DFT results

Te3As4 (R-3m), (0001) in-plane biaxial strain of -2.4%; rev-vdW-DF2; V/N: 25.5 Å3/atom
ordered PbHf0.25Zr0.75S3 (Pm); MACE-MPA-0 (machine-learned potential); lowest optical-branch frequency at the BZ center (negative for an imaginary mode): 24.47 cm-1